Task: estimate the DFT-LDA result for Zr3Pd2NiAl3 in P-62m.
Answer: computed band gap 0.00 eV

Task: estimate the r2SCAN meta-GGA result for a (010)-oriented surface of RhSr2BaO5 in Immm, no. 71 (film thickness 8.9 Å).
Answer: computed band gap 0.00 eV

Task: estimate the HISS result for PtV2Te6 in C2/m.
Answer: computed band gap 0.00 eV

Q: What does HSE06+D3 give for a sheet of HgGaTeI in P3m1 (1 layer)?
A: The computed band gap is 2.39 eV.

Task: estimate the r2SCAN meta-GGA result for a (001) film of ZrGa2Al3 (about 12 Å thick (on the ordered crystal's own axes), with Ge for the outermost Al).
Answer: computed band gap 0.00 eV

In the lab, Sb2Se3 (Pnma) shows a band gap of 1.2 eV (300 K).
Task: estimate the r2SCANh result for Sb2Se3 in C2/m, no. 12.
Answer: computed band gap 0.41 eV

Q: What does r2SCAN meta-GGA give for a thin (110)-oriented layer of Ag2ZrHf (with a thickness of about 7 Å)?
A: The computed band gap is 0.00 eV.

Q: What does DFT-LDA give for a two-dimensional crystal of VMg2Br6 in C2/m, no. 12 (2 ML)?
A: The computed band gap is 0.99 eV.